DFT results

At the r2SCAN level, Zr3NbMoMnGe3 [Immm] shows a mass density of 7.57 g/cm^3, an energy above the convex hull of competing phases of 33 meV/atom, a cohesive energy of the solid of 5.57 eV atom⁻¹ and an electronic DOS g(EF) of 0.35 per eV per atom.

At the r2SCAN level, MgAu2I4 [P2/m] shows a mass density of 5.77 g/cm^3, an energy above the convex hull of competing phases of 67 meV/atom and a cohesive energy of the solid of 2.45 eV atom⁻¹.

At the r2SCAN level, ZrPt5Si [P4/mmm] shows a mass density of 16.32 g/cm^3, an energy above the convex hull of competing phases of -24 meV/atom, a cohesive energy of the solid of 6.55 eV atom⁻¹ and an electronic DOS g(EF) of 0.18 per eV per atom.

According to r2SCAN, Mg4ZnS5 [P21] has a mass density of 2.44 g/cm^3, an energy above the convex hull of competing phases of 23 meV/atom and a cohesive energy of the solid of 3.81 eV atom⁻¹.

According to r²SCAN+rVV10, Rb2S2 [P-62m] has a mass density of 2.88 g/cm^3, an energy above the convex hull of competing phases of -33 meV/atom and a cohesive energy of the solid of 3.06 eV atom⁻¹. Measurements on Rb2S2 (phase not stated) find a density of 2.79 g/cm³.

According to r2SCAN, KPt2Sn [P6_3/mmc] has a mass density of 8.42 g/cm^3, a cohesive energy of the solid of 4.25 eV atom⁻¹ and an electronic DOS g(EF) of 0.351 per eV per atom.

According to r2SCAN, Co8Se3S13 [Pm] has a mass density of 5.20 g/cm^3, an energy above the convex hull of competing phases of 21 meV/atom, a cohesive energy of the solid of 3.91 eV atom⁻¹ and an electronic DOS g(EF) of 0.32 per eV per atom.

According to PBEsol, Ba4PdPt3Si4 [R3] has a mass density of 7.75 g/cm^3, an energy above the convex hull of competing phases of -1 meV/atom and an electronic DOS g(EF) of 0.23 per eV per atom.

According to r²SCAN+rVV10, VO2F [Cc] has a mass density of 3.66 g/cm^3, an energy above the convex hull of competing phases of 1 meV/atom and a cohesive energy of the solid of 5.55 eV atom⁻¹.

At the r2SCAN level, Pt5Cd3 [Cmmm] shows a mass density of 16.49 g/cm^3, an energy above the convex hull of competing phases of 7 meV/atom, a cohesive energy of the solid of 4.27 eV atom⁻¹ and an electronic DOS g(EF) of 0.58 per eV per atom.

At the r²SCAN+rVV10 level, Al2SiSe [P-4m2] shows a mass density of 2.87 g/cm^3, an energy above the convex hull of competing phases of 87 meV/atom and a cohesive energy of the solid of 4.09 eV atom⁻¹.

At the r2SCAN level, Hf2AuC [Cmcm] shows a mass density of 14.65 g/cm^3, an energy above the convex hull of competing phases of 5 meV/atom, a cohesive energy of the solid of 6.78 eV atom⁻¹ and an electronic DOS g(EF) of 0.50 per eV per atom.

According to r2SCAN, Ta7Nb2Au4C6 [P2/m] has a mass density of 14.53 g/cm^3, a cohesive energy of the solid of 7.21 eV atom⁻¹ and an electronic DOS g(EF) of 0.341 per eV per atom.

At the r2SCAN level, Ti3Si2 [P6_3mc] shows a mass density of 4.35 g/cm^3, an energy above the convex hull of competing phases of 27 meV/atom, a cohesive energy of the solid of 5.46 eV atom⁻¹ and an electronic DOS g(EF) of 0.57 per eV per atom.

According to r2SCAN, MoB [I41/amd] has a mass density of 8.61 g/cm^3, an energy above the convex hull of competing phases of -107 meV/atom, a cohesive energy of the solid of 6.42 eV atom⁻¹ and an electronic DOS g(EF) of 0.31 per eV per atom. When MoB (I41/amd) is measured, the density is 8.65 g/cm³ (α).

According to r2SCAN, alabandite (MnS) has a mass density of 4.19 g/cm^3, an energy above the convex hull of competing phases of 45 meV/atom and a cohesive energy of the solid of 4.17 eV atom⁻¹. In experiments on it, the density is 3.99 g/cm³ (cubic, theoretical density) and the cohesive energy is 4.009 eV per atom (enthalpy of atomisation at 298 K).